[transition-state theory on rev-vdW-DF2//r2SCAN+rVV10] Si(100)-(2×1) with two H per dimer, one on each dimer atom, reaction Si-H* + GeH4 → Si-GeH3* + H2, 1.18 nm² cell, gas at 10 Pa (remark: this method missed its lab check on sticking probabilities; a lower path may exist; an upper limit; with estimated vibrations): log10 of the site-normalized net reaction rate in s⁻¹ at 150 °C, with competing channels neglected = -20.7, log10 of the site-normalized net reaction rate in s⁻¹ at 250 °C, with competing channels neglected = -16.3, log10 of the site-normalized net reaction rate in s⁻¹ at 350 °C, with competing channels neglected = -13.3, log10 of the site-normalized net reaction rate in s⁻¹ at 450 °C, with competing channels neglected = -11.1
[transition-state theory on r2SCAN+rVV10] amorphous SiO2 with 4.1 OH per nm², tricarbonyl(trimethylenemethane)ruthenium adsorbed on a full inhibitor layer of (tert-butyl)(dimethylamino)dimethylsilane (bound by SiMe2(tBu)(NMe2) + H* → SiC6H15* + C2H7N; 2.1 per nm²), 1.45 nm² cell (remark: not checked against measurements; one patch of a glass that a learned potential made; the slab has a lower form; with estimated vibrations): Arrhenius E_des for intact molecular desorption at 250 °C = 0.54 eV, log₁₀ of the Arrhenius prefactor for desorption of the intact molecule, in s⁻¹, at 250 °C = 17.6, log10 of the rate constant for non-dissociative desorption in s⁻¹ at 150 °C = 11.1, log10 of the rate constant for non-dissociative desorption in s⁻¹ at 250 °C = 12.3
[transition-state theory on r2SCAN+rVV10] bare tungsten(110), reaction MoO2Cl2 → MoO2Cl* + Cl* at a full inhibitor layer of acetic acid (bound by AcOH → C2H3O2* + ½ H2; 7.4 per nm²), less one molecule per cell,, 1.48 nm² cell, gas at 10 Pa (remark: not checked against measurements; an unconfirmed saddle; the inhibitors move aside, over an unknown barrier; with estimated vibrations): log10 of the attempt frequency for reaction from the adsorbed state in s⁻¹ at 400 °C = 13.2, log10 of the rate constant from the adsorbed state in s⁻¹ at 400 °C = -1.2
[DD-RSH-CAM] ZnInGaO₄ (R3m), interstitial Mg atom (Mgᵢ): d_NN(Mg–O) at q = +2 = 2.01 angstrom
[r2SCAN+rVV10] bare Ru(0001), reaction Ru(tmm)(CO)3 → C7H5O3Ru* + H* (by C-H scission; Ru(tmm)(CO)3 = tricarbonyl(trimethylenemethane)ruthenium) at a full inhibitor layer of benzaldehyde (bound by benzaldehyde → C7H5O* + ½ H2; 2.5 per nm²), 1.57 nm² cell (remark: the inhibitors move aside, over an unknown barrier): length of the reacting C–H bond in the transition-state structure = 1.64 angstrom, length of the reacting H–Ru bond in the transition-state structure = 1.61 angstrom, length of the reacting C–Ru bond in the transition-state structure = 2.42 angstrom
[scalar-relativistic r2SCAN] isolated neutral V–I atom pair, lowest electronic state found, spin-unrestricted: ⟨S²⟩ value at R = 0.7 Å = 2.01, ⟨S²⟩ value at R = 0.8 Å = 2.01, ⟨S²⟩ value at R = 0.9 Å = 2.00, ⟨S²⟩ value at R = 1 Å = 2.01, ⟨S²⟩ value at R = 1.1 Å = 6.01, ⟨S²⟩ value at R = 1.2 Å = 6.08
[PBE0-D3(BJ)//ωB97X-D3(BJ)] gas-phase dissociative electron attachment e⁻ + Mg(SMe)2 → Mg(SMe)⁻ + SMe (remark: not checked against measurements): thermochemical reaction threshold ΔE(0 K) = 1.73 eV
[r²SCAN] Al₃Sc (Pm3̄m), Sc antisite on the Al site (Sc_Al): relaxation volume V_rel calculated with a supercell of 108 lattice sites = 11.7 Å³, Bader net charge of the scandium atom in the antisite defect = 1.22 e
[r2SCAN+rVV10//rev-vdW-DF2] SiBr₂N(CH₃)₂* dissociation to N(CH₃)₂* + SiBr₂* on Mo₃Si(110)-Si (remark: the same calculation in rev-vdW-DF2 missed its lab check): E_TS − E_IS, with the adsorbed reactant as initial state = 0.64 eV
[r2SCAN ΔSCF] m-phase ZrO₂(010) film between TiN(001) contacts with 5.5 added oxygen atoms per square nanometer, N atom (bonded to 6 Ti at 2.10 to 2.20 Å; 2.9 Å from the defect's centre; 4.3 Å into the electrode from the electrode's outer plane) at O on N's site (4.3 Å into the electrode from the electrode's outer plane) in a stack (remark: atoms' shifts narrowly missed their lab check; one small model of the interface): nitrogen 1s photoelectron binding energy E_b below the Fermi level, calibrated to one experimental reference line = 397.13 eV, N 1s CLS vs. the average BE in the defect-free electrode interior = -0.05 eV
[detailed balance with unit sticking on optB88-vdW//rev-vdW-DF2] CO2 adsorbed on Mo(110) (remark: the same calculation in rev-vdW-DF2 missed its lab check on binding energies): lg(k_des/s⁻¹) at T = 200 °C = 0.2, lg(k_des/s⁻¹) at T = 300 °C = 3.1, lg(k_des/s⁻¹) at T = 400 °C = 5.1
[ωB97M-V//r2SCAN+rVV10] amorphous Ta2O5 with 4.7 OH per nm², reaction O-H* + Mo(NtBu)2(NMe2)2 → O-Mo(NtBu)2(NMe2)* + HNMe2 (Mo(NtBu)2(NMe2)2 = bis(tert-butylimido)bis(dimethylamido)molybdenum), 1.27 nm² cell (remark: not checked against measurements; one patch of a glass that a learned potential made; the slab has a lower form): ΔE_rxn (separated reactants → adsorbed products) = -2.41 eV, reaction energy from the separated reactants to the separated products = -1.44 eV, desorption energy E_des of the gas-phase product = 0.97 eV
[r2SCAN-D4//ωB97X-D3(BJ)] gaseous CrOF, name: fluorooxochromium (remark: not checked against measurements): vertical ionisation energy (VIE) = 9.50 eV, adiabatic ionization potential = 9.37 eV, electron affinity at the fixed neutral geometry = 1.22 eV, adiabatic electron affinity EA_ad = 1.47 eV, vertical detachment energy (VDE) of the anion = 1.72 eV
[r2SCAN+rVV10//rev-vdW-DF2] surface decomposition of COH* to CO* + H* on the Si termination of CoSi₂(111) (remark: not checked against measurements): surface reaction energy ΔE, each adsorbate in its own cell = -1.51 eV
[r2SCAN-D4//ωB97X-D3(BJ)] electron-attachment-induced CO loss from gas-phase PtCl(CO) giving PtCl⁻ (remark: not checked against measurements): thermochemical reaction threshold ΔE(0 K) = 0.73 eV
[HSE06 + one-dimensional multiphonon theory] wurtzite GaN (P6₃mc), Ge substitutional on N (Ge_N), net spin 2 μB at charge +3 and 3 μB at charge +2 (remark: one charge is never the lowest (negative U); the same atoms are lower as another defect; the spin is unsure; a lower electronic state was found; the carrier changes its orbital on the way; one vibration describes it poorly; from an extrapolated curve; other routes probably dominate; depends on where the coupling is taken; such values missed their lab check badly, and real capture can be far faster): σ_n(T = 300 K) for direct multiphonon capture of an electron at a defect of charge +3 = 6e-15 cm², σ_n(T = 150 K) for direct multiphonon capture of an electron at a defect of charge +3 = 4.9e-15 cm², σ_n(T = 450 K) for direct multiphonon capture of an electron at a defect of charge +3 = 8.4e-15 cm², C_n (300 K, direct multiphonon capture, defect charge q = +3 before capture) = 1.6e-07 cm³/s, local Arrhenius activation energy of the electron-capture cross-section σ_n at about 300 K, trap charge +3 before capture = 0.02 eV
[r2SCAN+rVV10] initially clean AlN(101̄0) with 6.5 adsorbed HBr molecules per nm², 0.93 nm² cell: avg. Bader partial charge prior to modification, surface Al binding 1 added Br = 2.43 e, Q_Bader (mean, after modification) of surface Al bonded to 1 added Br = 2.47 e, mean d(Al–N) of intact back bonds, pre-modification, surface Al receiving 1 added Br = 1.810 angstrom, d_bb(Al–N), mean over intact back bonds, after modification, surface Al bonded to 1 added Br = 1.892 angstrom
[r2SCAN-D4//PBE0-D3(BJ)] gas-phase reaction [Zn(iBu)2]2 → 2 Zn(iBu)2 (remark: not checked against measurements; the dimer is a loose pair): Δ_dissH(298 K) = 23.2 kJ mol⁻¹
[r2SCAN-D4//ωB97X-D3(BJ)] dissociation of gaseous MoF₅(NH₂) into MoF₅ and NH₂ (remark: not checked against measurements): BDE(0 K) = 2.42 eV
[PW6B95-D3(BJ)//ωB97X-D3(BJ)] product complex of the vapor-phase ligand redistribution Ta(CH₃O)₅ + AlH₃ → TaH(CH₃O)₄ + AlH₂(CH₃O), singlet (remark: not checked against measurements): enthalpy change from the free reactants at 298 K = -191.7 kJ mol⁻¹
[DD-r2SCAN + one-dimensional multiphonon theory with HSE06 coupling] ZB GaAs, Pt substitutional on Ga (Pt_Ga), net spin 1 μB at charge 0 and 0 μB at charge -1 (remark: the spin is unsure; a lower electronic state was found; from an extrapolated curve; other routes probably dominate; such values missed their lab check badly, and real capture can be far faster): hole capture cross section by direct multiphonon emission at 300 K for the defect in charge state -1 = 5e-20 cm²
[PW6B95-D3(BJ)//ωB97X-D3(BJ)] reactant complex of the gas-phase insertion Al(CH3CH(CH3)O)(CH3)2 + SiCl2 → Al(CH3CH(CH3)O)(SiCl2CH3)(CH3), singlet (remark: not checked against measurements): enthalpy change from the free reactants at 298 K = -70.0 kJ mol⁻¹
[r²SCAN] β-Si3N4 (P63/m), C on Si's site next to P on Si's site, charge +1 (remark: such values missed their lab check): initial-state N 1s core-level binding energy shift relative to the pristine crystal for an atom 3.3 Å from the defect center = 0.81 eV, initial-state Si 2p core-level binding energy shift relative to the pristine crystal for an atom 3.4 Å from the defect center = 0.60 eV, initial-state Si 2p core-level binding-energy shift relative to the perfect crystal, averaged over 2 atoms 4.2 Å from the defect center = 0.63 eV
[r2SCAN-D4//ωB97X-D3(BJ)] gas-phase dissociative ionization e⁻ + SeH(OEt) → Se(OEt)⁺ + H + 2 e⁻ (remark: not checked against measurements): thermochemical reaction threshold ΔE(0 K) = 11.33 eV